Calculated properties

PET-MAD, by classical dynamics predicts that Li2SO4 in I-42m, tetragonal (element: Li, temperature: 600, vacancies: 2) has a log10 of the Li tracer diffusion coefficient (or its upper bound) at 600 K with 2% Li vacancies, from MD with a universal interatomic potential of -6.52 cm²/s and a log10 partial ionic conductivity of lithium at 600 K with 2% of Li sites unoccupied (MD with a universal ML force field, value or upper bound) of -1.54 S/cm.